DFT results

We ran r²SCAN on NaTaWH₆ (F-43m) and found that its magnetic moment per atom is 0.00 μB/atom.
We ran GGA-PBE on Li2In (Cmcm) and found that its magnetic moment per atom is 0.00 μB/atom.
When KBF₄ (I-42m) is calculated with GGA-PBE, the magnetic moment per atom is 0.00 μB/atom.
We ran GGA-PBE on BaTaO2N (Pmma) and found that its magnetic moment per atom is 0.00 μB/atom.
We ran r2SCAN+U+rVV10 on CsW₂F₇ (P4/mmm) and found that its magnetic moment per atom is 0.00 μB/atom.
We ran r2SCAN+rVV10 on Ba₃Sn₂O₅(OH)₄ (C2) and found that its magnetic moment per atom is 0.00 μB/atom.
We ran r²SCAN on Sr₄Sb₃ (I-43d) and found that its magnetic moment per atom is 0.00 μB/atom.
When Li₂AlCrO₄ (Pc) is calculated with r2SCAN+U, the magnetic moment per atom is 0.00 μB/atom.